DFT results

GaGeO3 (P-31m) was studied in HSE06, where its static dielectric constant equals 9.0.
NaSi2N3 (Cmc21) was studied in HSE06, where its static dielectric constant equals 8.0.
Y3In5O12 (Ia-3d) was studied in r²SCANh, where its static dielectric constant equals 16.3.
Within r²SCANh, Ca5Ge3O11 (P-1) is found to have a static dielectric constant of 10.6.
Within r2SCAN, Ca2Nb2O7 (calcium pyroniobate) (C2/m) is found to have a static dielectric constant of 11.0. Experiment gives Ca2Nb2O7 (P21) a static permittivity of 45 (298 K, approximate, at 50 MHz).
DySbTe3 (R3m) was studied in r²SCAN+rVV10, where its static dielectric constant equals 40.1.
orthorhombic lead antimonate (Ima2) was studied in r²SCANh, where its static dielectric constant equals 23.7.
BaBi2O6 (P-31m) was studied in r2SCAN, where its static dielectric constant equals 11.4.
wurtzite beryllium oxide (P63mc) was studied in HSEsol, where its static dielectric constant equals 6.8. When BeO (P63mc) is measured, the static permittivity is 7.
Within r2SCAN, ordered Ge0.125Si0.875 (P-43m) is found to have a static dielectric constant of 12.0.
HfGe2O6 (P42/mnm) was studied in HSE06, where its static dielectric constant equals 18.5.
Within r2SCAN, HfSi2O6 (C2/c) is found to have a static dielectric constant of 7.1.
CaY2O4 (Fd-3m) was studied in PBE0, where its static dielectric constant equals 12.3.